First-principles data

| formula | system | method | remark | result |
|---|---|---|---|---|
| InGaZnO₄ in a low-density amorphous state at 4.75 g/cm³ | Ga atom (bonded to 4 O at 1.80 to 1.89 Å), defect-free, melt-quenched sample 3 | DFT-r2SCAN | such values missed their lab check; a learned potential made the glass | nuclear quadrupole coupling constant C_Q of ⁷¹Ga 24.2 MHz; quadrupole asymmetry parameter η 0.47 |
| a-InGaZnO (In:Ga:Zn = 1:3:6) | Ga atom (bonded to 4 O; 3.27 Å from the defect) at interstitial H (charge -1; as H on metal; nearest metals Ga at 1.6 Å, Zn at 2.1 Å, In at 2.7 Å, Zn at 3.2 Å and Ga at 3.3 Å) | HSE06 on r2SCAN geometries | such values missed their lab check; a learned potential made the glass; usually not the lowest form at this charge; includes a lasting rearrangement of the glass | nuclear quadrupole coupling constant C_Q of ⁷¹Ga -18.2 MHz |
| amorphous In-Ga oxide (In:Ga = 1:1) | Ga atom (bonded to 4 O at 1.77 to 1.90 Å), defect-free, quenched sample 4 | HSE06 on r2SCAN geometries | such values missed their lab check; a learned potential made the glass | nuclear quadrupole coupling constant C_Q of ⁷¹Ga -22.4 MHz |
| a-InGaZnO (In:Ga:Zn = 1:3:2) | Ga atom (bonded to 4 O; 3.42 Å from the defect) at an O vacancy (charge 0; the missing O was bonded to 1 In, 1 Ga and 2 Zn; nearest metals Ga at 1.4 Å, Zn at 1.4 Å, In at 2.5 Å, Zn at 2.7 Å and Zn at 3.4 Å) | HSE06 on r2SCAN geometries | such values missed their lab check; a learned potential made the glass | nuclear quadrupole coupling constant C_Q of ⁷¹Ga 14.5 MHz |